Computed values

Crystal	Space group	Case	Functional	Remark	²⁹Si HFC A_xx (principal value of smallest magnitude) [MHz]	Intermediate-magnitude principal value of the ²⁹Si hyperfine tensor [MHz]	Silicon-29 hyperfine interaction along the principal axis of strongest coupling [MHz]
HfSiO4	I41/amd	B on Si's site next to Y on Hf's site, charge -1, spin 1/2, about Cs symmetry, nucleus: Si with 4 O at 1.62 to 1.63 Å, 4.84 Å from the atom with the most spin	HSE06	the isotropic part lacks core polarization	0.39	1.33	1.39
4H-SiC	P63mc	Ru on Si's site, 4H polytype, charge +1, spin 1/2, on the hexagonal site of Si, about C1 symmetry, nucleus: Si with 4 C at 1.88 to 1.90 Å, 3.12 Å from the atom with the most spin	HSE06	sensitive to the k-mesh; the isotropic part lacks core polarization	-6.71	-7.04	-18.4